At the GGA-PBEsol level, Ni3Co2Cu (space group P-3m1) (on the lattice of Ti3Co2Cu) (remark: without LO-TO splitting) shows a highest-frequency Γ mode without LO–TO splitting of 175 1/cm.
According to r²SCAN, VNb3C2N2 (space group P3m1) has a density of 7.441 g/cc, an average nearest-neighbour interatomic distance of 2.184 angstrom, an a of 2.958 angstrom, a length of lattice vector c of 11.24 angstrom and an average distance from the V site to its 6 nearest neighbors of 2.142 angstrom.
At the r²SCAN level, BeCdSe2 (space group Cm) (at 0.5 gigapascals) shows a cell volume per atom of 22.1 Å³ per atom.
According to r²SCAN, MgIn3 (space group I4/mmm) has a cell volume per atom of 24.3 Å³ per atom.
At the HSE level, CsCl-type CoSi (uniaxial [001] strain of -0.5%) shows a lowest q = 0 optical phonon frequency ν_opt (minus sign if imaginary) of 277.0 1/cm.
At the GGA-PBEsol level, Li2InGaSe2Te2 (space group C2) shows an electron band mass of 0.21 m_0.
At the HISS level, SbAlF6 (space group R-3) shows a lowest q = 0 optical phonon frequency ν_opt (minus sign if imaginary) of 66.29 1/cm.
According to RPA@r2SCAN, TiMoTaSe6 (space group P3m1) has a formation energy from the elements of -0.84 eV per atom.
At the DFT-LDA level, BeCd3SeTe3 (space group Pmm2) shows a theoretical VBM–CBM gap of 0.83 eV.
At the HSE level, TiCoCuIn (space group F-43m) shows a N(E) within ~0.2 eV of EF of 0.736 states/eV per atom and a mean carrier speed at the Fermi energy of 3.255 10⁵ m/s.
According to GGA-PBEsol, HfPt2Ga (space group P63/mmc) (under biaxial strain of -0.75% in the (11-20) plane) (remark: without LO-TO splitting) has a highest-frequency Γ mode without LO–TO splitting of 233 1/cm.
At the r2SCAN+D3(BJ) level, ZrTe2S6 (space group C2/m) (-3% biaxial (001) strain at constant perpendicular cell length) (remark: without LO-TO splitting) shows a highest-frequency Γ mode without LO–TO splitting of 323 1/cm.